Formula, Space group, System, Method, Remark, Result
CsRbKSb, F-43m, -, hybrid DFT (HSE06), -, electron band mass 0.15 m_e
ZrNbAs, I4/mmm, +0.8% biaxial strain in the (001) plane, AM05, -, density of electronic states g(E) within roughly 0.2 eV on either side of the Fermi level 0.541 states/eV per atom
monoclinic In3Ga3Sb2AsP3, Cm, -, DFT-PBEsol, -, mean atomic volume 26 Å^3/atom
tetragonal HfW, P4/nmm, -, DFT-PBEsol, -, in-plane ρλ product 5.772 10⁻¹⁶ Ω m²; ρ × λ parallel to the c axis 13.62 10⁻¹⁶ Ω m²
cubic Co4FeRu3, Im-3m, -, DFT-PBEsol, -, density of electronic states g(E) within roughly 0.2 eV on either side of the Fermi level 1.540 states/eV per atom; DOS spin polarization near EF -46.33 %; maximum atom-resolved spin moment 2.982 Bohr magnetons
TaNbNi, Ima2, -, MS-PBEl, -, formation enthalpy -0.2 eV per atom
tetragonal Hf2Sn, I4/mmm, keeping the Ti2Sn lattice, DFT (r2SCAN), -, theoretical E_gap 0.0 eV
monoclinic AgAl2O3I, Cm, -, DFT-PBEsol, -, mean atomic volume 16 Å^3/atom
Cd2Zn2S3Te, R3m, -2% biaxial strain in the (0001) plane, Stillinger-Weber (force field), -, mean atomic volume 24 Å^3/atom
tetragonal Ga4CO4, I-4, -, B1WC, -, theoretical E_gap 3.4 eV
tetragonal Mo2Ge, P4/nmm, keeping the Ti2Ge lattice, DFT (r2SCAN), -, lowest ω_opt(Γ) (< 0 if imaginary) 100.1 1/cm
orthorhombic ordered Sn0.5Ge0.25Si0.25, Pmm2, uniaxial [010] strain of -0.75%, DFT (r2SCAN), -, density of electronic states g(E) within roughly 0.2 eV on either side of the Fermi level 0.036 states/eV per atom; energy difference ΔE with respect to the unstrained lattice 0.538 meV/atom; uniaxial stress (tension positive) -0.734 GPa
ZrTaNbRu3, P4mm, -, DFT-PBEsol, -, density of electronic states g(E) within roughly 0.2 eV on either side of the Fermi level 0.904 states/eV per atom; G_VRH 71.33 GPa; Young's modulus (Voigt–Reuss–Hill average) 193.5 GPa; single-crystal elastic constant C11 362.9 GPa; single-crystal elastic constant C12 154.4 GPa; single-crystal elastic constant C13 177.8 GPa
Mg4ZnCdS6, C2/m, -, hybrid DFT (HSE06), -, mean atomic volume 18 Å^3/atom
Hf10PbSi, C2/m, on the lattice of Ti10PbSi, DFT-PBEsol, doubtful: it relaxed to a cell whose proportions differ from the given one's by over 8%, density of electronic states g(E) within roughly 0.4 eV on either side of the Fermi level 0.856 states/eV per atom
Pb3O4, Pbam, "+4.5% uniaxial strain along [010], other dimensions held", PET-OMat-S (machine-learned potential), -, energy difference ΔE with respect to the unstrained lattice 6.957 meV/atom; uniaxial stress (tension positive) 2.454 GPa
Ag2HgGeTe3S, Cm, -, MACE-MPA-0 (machine-learned potential), -, transverse elastic wave velocity in the polycrystal 1.276 km/s; Debye temperature from elastic constants 136.2 K
monoclinic HfNb3S8, C2/m, -, rVV10, -, formation enthalpy -1.3 eV per atom
rhombohedral Al5Bi2AsSb2, R3m, -, r2SCAN+SOC, -, theoretical E_gap 0.0 eV
Al4P3Sb, Amm2, -1% uniaxial strain along [100], DFT (r2SCAN), -, theoretical E_gap 0.5 eV
orthorhombic Cu2ZnSnS2Te2, Fmm2, under 2 GPa pressure, hybrid DFT (HSE06), -, mean atomic volume 24 Å^3/atom
trigonal AgSnGaF6, P312, (11-20)-plane biaxial strain: -1%, DFT (r2SCAN), -, theoretical minimum direct band gap 3.120 eV
SrCaIn4O8, F-43m, on the lattice of SrCaSc4O8, r2SCAN0, -, theoretical E_gap 4.9 eV
tetragonal SrIn2Se4, I422, -, DFT-PBEsol, -, static εr 14